First-principles data

Calculations on the (10-11) surface of BeWN2 (P63mc) with r²SCAN+rVV10 (remark: may be polar) yield a surface formation energy of 3.04 J/m^2.

With r2SCAN meta-GGA, we obtain for a LiAg₃(100) slab (Pm-3m) a surface formation energy of 0.91 J/m^2.

Calculations on a B₆TeO₁₂(0001) slab (R-3) with r2SCAN meta-GGA (remark: may be polar) yield a surface formation energy of 0.92 J/m^2.

Calculations on a CuAl2-type FeSn₂(101) slab with r2SCAN meta-GGA yield a surface formation energy of 0.75 J/m^2.

Calculations on a NiGe(11-21) slab (P6/mmm) (spin-restricted) with r2SCAN meta-GGA (remark: perhaps lowered by a distortion) yield a surface formation energy of 1.08 J/m^2.

Calculations on an Ac₅Pb₃Ge(11-20) slab (P6₃/mcm) with r2SCAN meta-GGA yield a surface formation energy of 0.76 J/m^2.

With r2SCAN meta-GGA, we obtain for an In₂TeO₆(101) slab (P4₂/mnm) a surface formation energy of 1.35 J/m^2.

With DFT (PBEsol), we obtain for a TiNiSb₂(20-21) slab (P-3m1) (spin-restricted) a surface formation energy of 1.05 J/m^2.

Calculations on a HoOs₃IrP₁₂(4-3-11) slab (R-3) with r2SCAN meta-GGA yield a surface formation energy of 1.74 J/m^2.

Calculations on a HfTaAu(001) slab (P4/nmm) with r2SCAN meta-GGA yield a surface formation energy of 1.65 J/m^2.

With r²SCAN+rVV10, we obtain for a La₂RuN₃(011) slab (C2/c) a surface formation energy of 1.27 J/m^2.

Calculations on a Sn₃TeS₆(001) slab (C2) with r²SCAN+rVV10 yield a surface formation energy of 0.09 J/m^2.

With r2SCAN meta-GGA, we obtain for a Lu₃B₅O₁₂(001) slab (Pmna) a surface formation energy of 1.25 J/m^2.

With r²SCAN+rVV10, we obtain for a TlSn₂Br₅(11-1) slab (P2₁/c) (remark: perhaps lowered by a distortion) a surface formation energy of 0.21 J/m^2.

With r2SCAN meta-GGA, we obtain for a Cs₄PrDy₂BiSeS₇(11-20) slab (P3m1) a surface formation energy of 0.51 J/m^2.

Calculations on an ordered Hf₀.₅Zr₀.₅Ga₃(114) slab (I4mm) with DFT (PBEsol) yield a surface formation energy of 1.27 J/m^2.